Calculated properties

At the SevenNet-0 (machine-learned potential) level, AlIn3C2O2 in P3m1 (remark: doubtful: the cell and its end members may not have kept one structure) shows a ΔH_mix relative to In2CO (P3m1) and Al2CO (P3m1) of 110.2 meV per atom. According to DFT-PBE, AlInCO in P3m1, No. 156 (remark: doubtful: it includes the strain energy of another functional's geometry) has a ΔH_mix relative to In2CO (P3m1) and Al2CO (P3m1) of 227.1 meV per atom.